Calculated properties

Calculations on an N atom (in a molecule with no bond to the surface; bonded to 2 C and Mo; one of 4 alike) of intact adsorbed Mo(NMe2)4 on α-cristobalite SiO2(101) with 4.9 single silanols per nm² (coverage 0.61 per nm²) with r2SCAN ΔSCF on r2SCAN+rVV10 geometries (remark: not checked against measurements) yield a N 1s core-level BE shift referenced to N bonded to 2 C and Mo in the isolated Mo(NMe2)4 precursor of 0.08 eV, an initial-state part of the N 1s shift (relative to N bonded to 2 C and Mo in gaseous Mo(NMe2)4) of 0.67 eV and a final-state (screening) part of the N 1s shift (relative to N bonded to 2 C and Mo in gaseous Mo(NMe2)4) of -0.59 eV.

Calculations on the adsorbed product of the step O-H* + AlMe3 → O-AlMe2* + CH4 on (010) β-Ga2O3 hydroxylated to 5.8 bridging and 5.8 terminal OH/nm² (coverage 0.73 per nm²) with r2SCAN on r2SCAN+rVV10 geometries (remark: the product may have lower forms) yield a ΔE_vac relative to the adsorbate-free surface of 0.36 eV.

Calculations on Hf on the Zr site adjacent to Y on the Zr site in baddeleyite (zirconium oxide) (charge +1, spin 1, about C1 symmetry, nucleus: Zr with 7 O at 2.09 to 2.18 Å, 2.18 Å from the atom with the most spin) with r2SCAN on HSE06 geometries yield an integrated spin magnetization in the atom's Voronoi volume of -0.032 electrons.

Calculations on antipolar orthorhombic (Pbca) HfO2 co-doped with 3.12 cat.% Sr and 3.12 cat.% Mo (stress-free, one quasi-random Hf30SrMoO64 cell) with r2SCAN+rVV10 yield a volume per cation site of 33.10 Å3.

With CCSD(T)//PBE0-D3(BJ), we obtain for the gas-phase reaction CoCp(CO)(NH3) → CoCp(NH3) + CO (remark: a ground state's spin is unsure; the program warned about an electronic state) a reaction enthalpy for bond cleavage at 298 K of 109.1 kJ/mol.

Calculations on an O interstitial adjacent to an O interstitial in cubic yttrium(III) oxide [Ia-3] (charge +1, spin 1/2, about C1 symmetry, nucleus: Y with 6 O at 2.16 to 2.32 Å, 2.3 Å from the atom with the most spin) with DD-PBE0 on HSE06 geometries (remark: the isotropic part lacks core polarization) yield an A_iso(⁸⁹Y) of 2.93 MHz and a ⁸⁹Y uniaxial hyperfine constant (A∥ − a_iso)/2 of -0.13 MHz.

Calculations on Ge substituting for Ga at the As core of a 90° Shockley partial in gallium monoarsenide [F-43m] (Burgers vector 1/6⟨112⟩, line along ⟨110⟩, glide plane (111), core structure: glide set, with the double-period reconstruction, one defect per 16.0 Å of line) with HSE06 on r2SCAN geometries (remark: the same calculation in r2SCAN missed its lab check in Si; includes the potential of a charged line, which depends on the cell) yield a defect–dislocation binding energy at midgap EF, q = -1 at the core and q = +1 in the bulk, positive for attraction of 0.02 eV and a binding energy to the dislocation in charge state +1 (positive = attractive) of -0.04 eV.

With TASK, we obtain for the Cl-decorated V_S near the interface between amorphous Al2O3 and monolayer MoS2 (1.5 Å into the monolayer MoS2 from interface 1) (remark: one site in one model; shallow levels aren't counted) a q_stable at EF = EV(monolayer MoS2) of 1 e and a most stable charge state for EF at the CBM of single-layer MoS2 of 0.00 e.

Calculations on a rearranged form of bare β-Si3N4(0001), after adsorbing 2.7 Cl per nm² (1.50 nm² cell) with r2SCAN+rVV10 (remark: a rebuilt layer, which a real surface needn't reach) yield a vacuum level shift relative to the unmodified surface, referenced to the electrostatic potential deep in the slab of 0.25 eV.

With GGA-PBEsol, we obtain for the band of the antisymmetric Si-C stretch of CH3 bonded to Si (mixed with the Al-O stretch of OH bonded to two Al; rock of CH3 bonded to Si; 2 modes per cell) at the reacting site before the step O-SiMe3* + ZnEt2 → O-ZnEt* + SiMe3Et (earlier: SiMe3(NMe2) binds at O-H and loses NMe2 as HNMe2) on OH-terminated α-Al2O3(0001) with 15.3 bridging OH nm⁻² (1.4 nm² cell) (remark: such values missed their lab check in r2SCAN+rVV10) a mean harmonic wavenumber weighted by IR intensity of 644 1/cm.

With HSE, we obtain for Ga on the Si site adjacent to Ti on the Si site in 4H-carborundum (4H polytype, charge 0, spin 1/2, on the hexagonal site of Si and the quasi-cubic site of Si, about Cs symmetry, nucleus: C with 4 Si at 1.87 to 1.89 Å, 2.99 Å from the atom with the most spin, mean of 2 alike) (remark: probably depends on the cell's size) a ¹³C hyperfine A-tensor eigenvalue closest to zero of -0.61 MHz, a principal ¹³C hyperfine coupling constant of intermediate magnitude of -0.91 MHz, an A(¹³C) principal value (largest in magnitude) of 8.32 MHz and a core spin-polarisation contribution to the ¹³C Fermi contact term of -3.46 MHz.

Calculations on the reaction Ru(C6H6)(chd)* + O* → Ru(chd)* + cyclo[CH(O)CHCHCHCHCH]* on Ru(0001) precovered with 5.0 O per nm² (1.59 nm² cell, chd: 1,3-cyclohexadiene) with harmonic transition-state theory on optB88-vdW//rev-vdW-DF2 (remark: the same calculation in rev-vdW-DF2 missed its lab check on clean surfaces' barriers; only an estimate, as no saddle converged; may be too fast, as any rise to the separated fragments isn't counted) yield a log10 of the forward reaction rate per site in s⁻¹ at unit coverages and 200 °C of 0.7, a log10 of the forward reaction rate per site in s⁻¹ at unit coverages and 300 °C of 2.7 and a log10 of the forward reaction rate per site in s⁻¹ at unit coverages and 400 °C of 4.1.

With r²SCAN, we obtain for a Zn atom (bonded to 4 O at 1.96 to 2.05 Å) in amorphous In-Zn oxide (In:Zn = 1:3) (defect-free, quenched sample 6) (remark: such values missed their lab check; a learned potential made the glass) a ⁶⁷Zn quadrupolar coupling constant C_Q of 15.5 MHz and a ηQ of 0.69.

Calculations on oxygen vacancy in amorphous In–Al–O (In:Al = 2:1) (mean over sites) with r²SCAN (remark: a learned potential made the glass; probably too shallow; leaves out levels buried in the valence band, so may be too shallow; some of its traps are shallow in r2SCAN, and may ionise in a larger cell) yield a filled KS defect level referenced to the conduction-band minimum, charge 0 of -0.58 eV.

Calculations on the Si-C bond-breaking step in the aqueous etch of Si(OH)2F-CH3 (cluster model of an organosilicate low-k dielectric) by water aided by ethylenediamine (3 further explicit waters, etchant at 1 mol/L, associative path) with ωB97M-V/SMD//B3LYP-D4 (remark: this method missed its lab check) yield a Gibbs free energy barrier at 25 °C (largest rise from the reactants or any preceding minimum) of 132.0 kJ/mol, a log10 of the reaction rate per bond in 1/s from the Eyring equation at 25 °C with 1 M etchant of -10.3 and a log_10 of the second-order transition-state theory rate constant per bond in M⁻¹ s⁻¹ (25 °C, dilute limit) of -10.3.

With PBEsol ΔSCF on r2SCAN+rVV10 geometries, we obtain for a P atom (in C4H10O3P; bonded to 3 O and C) of reacted BuPO3H2 (split into C4H10O3P (on Mo) and H (on O)) on Mo(110)-(2×1) with 0.5 ML of O in threefold hollow sites (coverage 0.55 per nm²) (remark: not checked against measurements; other products may be lower) a core-level P 2p3/2 binding-energy shift (relative to P bonded to 3 O and C in gaseous BuPO3H2, after adding the adsorbate-free surface's work function) of -0.56 eV.

With r²SCAN, we obtain for an O atom (bonded to 4 In; to 3 In without the defect; 3.23 Å from the defect) at an O vacancy holding one H (charge +1; as H on metal; the missing O was bonded to 4 In; nearest metals In at 2.2 Å, In at 2.3 Å, In at 2.3 Å, In at 2.4 Å and In at 3.6 Å) in amorphous InGaO_x (In/Ga = 3/1) (remark: such values missed their lab check; a learned potential made the glass) a ¹⁷O QCC (C_Q) of 1.08 MHz and a ηQ of 0.66.

With LC-ωPBE-D3(BJ)/SMD//B3LYP-D4, we obtain for the reaction of HF2⁻ with Ge(OGeH3)2(GeH3)-GeH3 in water breaking the Ge-Ge bond (cluster model of Ge under native GeOx) (3 further explicit waters, etchant at 1 mol/L, direct path with no adduct) (remark: this method missed its lab check; the change with temperature is unreliable; ωB97M-V's barriers for Ge and SiGe are far above those from measured etch rates) a log10 of the reaction rate per bond in 1/s from the Eyring equation at 80 °C with 1 M etchant of -9.6.

Calculations on Mg on Ti's site in anatase TiO2 [I41/amd] (net spin 2 μB at charge +2 and 1 μB at charge +1) with r2SCAN + one-dimensional multiphonon theory with HSE06 coupling (remark: the same atoms are lower as another defect; one charge would lose its carrier to a band; from an extrapolated curve; other routes probably dominate; such values missed their lab check badly, and real capture can be far faster) yield a σn (direct multiphonon, 300 K, q = +2) of 1e-21 cm².

With HSE06 on r2SCAN geometries, we obtain for the N primary knock-on atom (PKA) in disilicon dinitride oxide (sinoite structure, axes c < b < a, bonded to 3 Si, 200-atom cell at 0 K, kicked about 3° off [-100], 76° from pointing at a bonded neighbour, on a line that passes 0.2 Å from the N atom 3.9 Å ahead, one trajectory after a recoil of 18.8 eV) (remark: not checked against measurements) a maximum potential energy along the trajectory relative to the perfect crystal of 17.60 eV.

With HSE06 on r2SCAN geometries, we obtain for a Zn atom (bonded to 4 O at 1.88 to 2.12 Å) in amorphous GaZnO_x (Ga/Zn = 1/1) (defect-free, quenched sample 8) (remark: such values missed their lab check; a learned potential made the glass) a ⁶⁷Zn quadrupolar coupling constant C_Q of -27.2 MHz.

Calculations on the reaction CH3OH* → CH3* + OH* on Rh(211) precovered with 1.7 (EtCp) per nm² (1.78 nm² cell) with r2SCAN+rVV10//rev-vdW-DF2 (remark: not checked against measurements; the slab's lower magnetic state isn't used) yield an energy of reaction with all species adsorbed separately of -1.09 eV.

Calculations on Co on the Hf site in hafnium(IV) silicate [I41/amd] (charge +1, spin 3, about C1 symmetry, nucleus: Co with 5 O at 1.93 to 2.13 Å, part of the defect and with the most spin) with r2SCAN on HSE06 geometries (remark: a lower, rearranged state exists; the ground state is unsure) yield an integrated spin magnetization in the atom's Voronoi volume of 3.147 electrons.

Calculations on a C atom (in CH3; bonded to 3 H, and to Ga of the surface) of reacted AlMe2Cl (split into CH3AlCl (on Ga and N) and CH3 (on Ga)) on clean GaN(10-10) surface (coverage 1.01 per nm²) with r2SCAN+rVV10 (remark: other products may be lower) yield a C-H bond distance of 1.09 angstrom, an adsorbate–substrate bond distance d(C–Ga) of 1.97 angstrom and a Δz above the uppermost heavy atom of the adsorbate-free surface of 2.0 angstrom.